Ag₂GaBTe₄ (space group No. 82) was studied in AMSET without the carriers' screening of phonons (r2SCAN's bands fitted to HSE06's, with spin-orbit coupling), where its n-type Seebeck coefficient S (10¹⁹ cm⁻³, 600 K, AMSET) equals -212 μV K⁻¹, its intrinsic electron–polar-phonon scattering rate at 600 K equals 27.9 per ps, its fraction of electron scattering due to polar phonons in the pure crystal at 600 K equals 83 % and its electrical conductivity at an electron concentration of 10¹⁹ cm⁻³ and 600 K (AMSET) equals 237 S/cm.
chalcopyrite copper thiogallate (temperature: 600, bands: hse06, carriers: electrons, doping: 19) was studied in AMSET without the carriers' screening of phonons (r2SCAN's bands fitted to HSE06's, with spin-orbit coupling), where its n-type Seebeck coefficient S (10¹⁹ cm⁻³, 600 K, AMSET) equals -192 μV K⁻¹, its maximum n-type power factor at 600 K (AMSET) equals 6.2 μW/(cm K²), its maximum n-type power factor along the best axis at 600 K (AMSET) equals 6.2 μW/(cm K²), its AMSET peak σS² along the most favourable axis divided by σS² along the least favourable axis at equal n-type doping and 600 K equals 1.0 and its ZT at optimal n-type doping (T = 600 K, assumed κL) equals 0.30.